Simulation summary

Calculations on Sr2K2NiO2Te2 (I4/mmm) with DFT (PBEsol) (remark: not the ground state) yield a bulk modulus B_0 of 49 GPa.
Calculations on dititanium nitride (P-3m1, trigonal) (+3.6% shear strain between [11-20] and [1-100]) with HSE06 hybrid DFT yield a calculated bandgap of 0.00 eV.